First-principles data

Compound; Space group; Case; Method; Remark; Result; experiment
wurtzite zinc telluride; -; biaxial ε_∥ = -0.8%, (10-10) plane; DFT-PBEsol; -; electron effective mass 0.09 m0; unstrained ZnTe (phase not stated): electron mass = 0.122 m_e (3.5 K, cyclotron resonance)
alpha-TiCu4; -; biaxial ε_∥ = +4.5%, (001) plane; DFT-r2SCAN; -; atomic volume 13 Å³/atom; -
TiSeS; P-4m2; -; rev-vdW-DF2; -; "crystallographic density D_x 3.424 g/cc; mean NN distance 2.343 angstrom; cell length a 3.701 angstrom; lattice constant c 11.25 angstrom; mean bond length between the Ti site and its 4 nearest neighbours 2.343 angstrom"; -
SrCoNiP2; F222; F222-type ordering; DFT-r2SCAN; -; "crystallographic density D_x 5.322 g/cc; mean NN distance 2.398 angstrom; cell length a 5.370 angstrom; cell parameter along the b axis 11.34 angstrom; lattice constant c 16.43 angstrom"; -
Fe6Cu3PdNi2; P4/mmm; biaxial ε_∥ = -0.75%, (001) plane; DFT-r2SCAN; -; "DOS near E_F (about ±0.4 eV) 0.616 states/eV per atom; spin polarisation of the electronic states near the Fermi level -55.92 %; maximum atom-resolved spin moment 3.033 μB; energy relative to the unstrained structure 1.082 meV atom⁻¹; average in-plane stress (σ_xx + σ_yy)/2 (tensile > 0) -1.824 GPa"; -
C9H6AuClN3PS3; P-1; at 6 GPa; HSE06+D3; -; "crystallographic density D_x 3.190 g/cc; mean NN distance 1.336 angstrom; minimum first-shell distance around C 1.073 angstrom; longest C–X distance (X = first-shell neighbor) 1.310 angstrom; relative change in volume ΔV/V_0 -22.96 %"; -
AgCu2GaSe4; I-42m; -; DFT-PBEsol; -; formation enthalpy -0.2 eV/atom; -
ordered Mg0.5Cd0.25Zn0.25S; Cm; -; ωB97X; -; calculated minimum vertical band gap 7.877 eV; -
CoRh4Ni2Cu; P4mm; -; DFT-r2SCAN; doubtful; atomic volume 13 Å³/atom; -
Ti5Sn; Cmmm; -; r2SCAN+SOC; -; atomic volume 18 Å³/atom; -
Mg3Pt3Cu2; Immm; -; PET-OMat-S (machine-learned potential); -; min. optical phonon freq. at Γ (imag. as negative) 67.80 1/cm; -
LaFAt2; R3m; -; vdW-DF2; -; atomic volume 36 Å³/atom; -
Ag2ZnSnSe3Te; Cm; -; N12; -; min. optical phonon freq. at Γ (imag. as negative) 39.67 1/cm; -
Ta2W2Ru; I4/mmm; -; PET-OMat-S (machine-learned potential); -; incompressibility 255 GPa; -
CrCu2Pd; Fm-3m; -; DFT (LDA); not the ground state; net magnetization 0.9 Bohr magnetons per atom; -
Ga3B5N5As3; P3m1; -; DFT (LDA); -; DOS near E_F (about ±0.4 eV) 0.277 states/eV per atom; -
Ta2NiAs; P21/m; biaxial ε_∥ = +2%, (100) plane; DFT-PBEsol; -; atomic volume 15 Å³/atom; -
lanthanum lutetium oxide (LaLuO3); P3m1; uniaxially strained by +0.75% along [11-20]; AM05; doubtful; electron effective mass 1.10 m0; -
C18H12N4; P-1; biaxial ε_∥ = +1.5%, (001) plane; r2SCAN+rVV10; -; electron effective mass 1.69 m0; -
C7H4F2Se; P21/m; -; HSE06+D3; -; atomic volume 14 Å³/atom; -
CoPt2AgAl4; Pmmm; -; DFT-PBEsol; -; atomic volume 14 Å³/atom; -
B19 MoRh; -; biaxial ε_∥ = +1%, (100) plane; DFT-r2SCAN; -; "cell length a 4.379 angstrom; cell parameter along the b axis 2.765 angstrom; lattice constant c 4.865 angstrom; crystallographic density D_x 11.21 g/cc; mean NN distance 2.697 angstrom; minimum first-shell distance around Mo 2.697 angstrom"; -
BaPdSb; P63/mmc; -; PET-OMat-S (machine-learned potential); -; atomic volume 31 Å³/atom; -
SrTlO6I; P312; uniaxially strained by -2% along [1-100]; PET-OMAD-S+D3(BJ) (machine-learned potential); -; "energy relative to the unstrained structure 1.727 meV atom⁻¹; tension-positive uniaxial stress -1.764 GPa"; -